Task: estimate the r2SCAN meta-GGA result for CoMnSi$_{2}$ (P2$_{1}$, No. 4).
Answer: ΔH$_{f}$ -0.36 eV/atom

Q: What does r2SCAN meta-GGA give for the (110) surface of Cr$_{2}$V$_{3}$ (I4/mmm, No. 139)?
A: The surface energy is 2.56 J/m^2.